Calculated properties

compound, space group, theory, bulk modulus B0 [GPa]
LiAgBeSiS4, No. 82, r²SCAN, 63
LaErO3, P3m1, r²SCAN, 135
La2Ga2Te, No. 166, r2SCAN+rVV10, 64
PtGe3O8, No. 3, r²SCAN, 256
VIr2Pt6, No. 162, r²SCAN, 278
Sr2ScO3F, P4/nmm, r²SCAN, 105
CaSn2As2, No. 166, r2SCAN+rVV10, 50
Li3CuGaAl3Ge8N16, P1, r²SCAN, 171